First-principles data

* M-phase (P21/c) HfO₂ (010) film with 6 layers of metal ions and vacuum on both sides, after adsorption of 1 NH₃ per 26 Å² on each of the two surfaces: HSE06 on r2SCAN+rVV10 geometries (remark: not checked against measurements; sensitive to the arrangement of H; the k-mesh can miss a band edge) electron affinity (from the bulk band edge, mean of both faces) 1.71 eV
* Ir (iridium) [Fm3̄m], Sc substituting for Ir at the unstable stacking fault for 1/6[112̄] slip on (111): DFT (r2SCAN) Bader charge of Sc (on the site nearest the fault plane) 1.61 e, distance from Sc to its nearest atom (on the site nearest the fault plane) 2.692 Å, Bader charge of Sc (far from the fault) 1.60 e, distance from Sc to its nearest atom (far from the fault) 2.727 Å, relaxation volume (far from the fault) 3.0 Å³
* the gas-phase ion-pair formation e⁻ + Sn(vinyl)4 → Sn(vinyl)3⁺ + C2H3⁻ + e⁻: ωB97M-V//ωB97X-D3(BJ) (remark: not checked against measurements) thermochemical threshold energy at 0 K 8.75 eV
* the gas-phase reaction SnH3(OH) → SnH3 + OH: ωB97M-V//PBE0-D3(BJ) (remark: not checked against measurements) bond dissociation enthalpy at 298 K 375.9 kJ/mol, Gibbs energy of reaction at 298 K and 1 bar 335 kJ/mol, Gibbs energy of reaction at 500 K and 1 bar 307 kJ/mol, Gibbs energy of reaction at 700 K and 1 bar 280 kJ/mol
* dissociation of an isolated YCl₂I molecule into YCl₂ and I⁻ upon capture of a free electron: CCSD(T)//ωB97X-D3(BJ) (remark: not checked against measurements) thermochemical threshold energy at 0 K 0.88 eV
* gaseous ReBr5, name: rhenium pentabromide: ωB97X-D3(BJ) zero-point energy 0.126 eV, lowest harmonic wavenumber 54 cm-1, highest harmonic wavenumber 313 cm-1
* H-covered Ru(0001) (θ = 1 ML, fcc sites), C atom (bonded to 3 H and N; one of 8 alike) of intact adsorbed Hf(NMe2)4, θ = 0.99 nm⁻²: r2SCAN ΔSCF on r2SCAN+rVV10 geometries (remark: its lab check passed, but had no case like this; partly dissociated, with a bond stretched by over 18%; a bond of the surface opens) core-level C 1s binding energy (from the Fermi level, calibrated to one measured line) 285.28 eV
* Si(001)/Si₄O₅N₂ interface, Si dangling bond (backed by three Si, a model of the Pb1 centre) with added SH near the interface, d_int = 1.1 Å (in Si, from interface #2): TASK (remark: one site in one model; shallow levels aren't counted; a lower structure may be missing) stable charge across the gap of Si 0.00 e
* Ag 4-mer on clean Ge(100) reconstructed p(2×2) with buckled dimers, lowest-energy geometry found, no chemical reaction with the support: HSE06+D3(BJ)//r2SCAN+rVV10 (remark: the same calculation in r2SCAN+rVV10 missed its lab check) binding energy per atom against free atoms (positive if bound) 2.51 eV, energy to split into adsorbed clusters of 2 and 2 atoms 0.57 eV
* butanal adsorbed on Mo(110), with half a layer of O in threefold hollows (2×1), coverage 0.89 per nm², intact: r2SCAN+rVV10 (remark: not checked against measurements) adsorption energy (negative if bound) -1.69 eV
* K–Tc pair (neutral atoms, isolated), lowest state found, impact parameter b = 0, vs. E_cm: scalar-relativistic CCSD(T) (remark: not checked against measurements; less sure, as one determinant describes the pair poorly) distance of closest approach (at 1 eV) 2.245 Å
* amorphous InGaZnO4 (cooled at 3 K/ps), O atom (bonded to 3 Ga at 1.85 to 1.89 Å), defect-free, quenched sample 5: LAK on r2SCAN geometries (remark: such values missed their lab check; a learned potential made the glass) quadrupole coupling C_Q of ¹⁷O 5.09 MHz
* aqueous conversion of [Ga(C2H3O2)(OH)(H2O)4]⁺ (octahedral, singlet, ligand bound by 1 carboxyl O) to [Ga(C2H3O2)(OH)(H2O)3]⁺ (octahedral, singlet, ligand bound by 2 carboxyl O), balanced by liquid water; ligand, in any protonation state: acetate: PBE0-D3(BJ)/SMD//B3LYP-D4 with no outer waters (remark: not checked against measurements) standard Gibbs energy change at 25 °C 2.3 kJ/mol
* Ta at the Cu/TiN coincidence phase boundary with (111) planes facing each other and Ti-terminated TiN, one solute atom per 0.66 nm², with TiN strained -2.4% and -2.4% to fit a 4:3 surface-cell match at 30° rotation: DFT (PBEsol) (remark: not checked against measurements; an idealized interface, with no sites tried inside the TiN) segregation energy from a substitutional site in bulk Cu (negative if bound) (most stable site) -0.42 eV
* silicon-I, Al–Cr defect pair (Al_Si–Crᵢ), charge +1, spin 2, about Cs symmetry, nucleus: Al with 4 Si at 2.36 to 2.55 Å and 1 Cr at 2.48 Å, part of the defect, 2.48 Å from the atom with the most spin: PBEsol on HSE06 geometries quadrupole coupling eQVzz/h of ²⁷Al -17.1 MHz, net spin on the atom (in its Voronoi cell) 0.038 electrons
* RuO₄ on the fully Si–H terminated 4H-SiC(0001) surface, coverage 1.02 per nm², reacted: split into RuO (on C and Si) and 3 × OH (with H from the surface, on Si), 3 Ru-O bonds opened: RPBE-D3//r2SCAN+rVV10 (remark: not checked against measurements; other products may be lower) reactive adsorption energy from the gas (negative if exothermic) -3.27 eV